Calculated properties

Within r2SCAN+rVV10, Eu3Ge5 (P-62m) is found to have a maximum atomic magnetic moment μ_max of 6.76 Bohr magnetons, a saturation magnetization of 0.00 T, a Fermi-level spin polarization magnitude of 0.0 % and an energy of the lowest non-ferromagnetic order relative to the ferromagnetic state of -11 meV per magnetic atom.
BiRhO3 (Pnma) was studied in r2SCAN, where its volume per atom equals 12.2 Å³ per atom.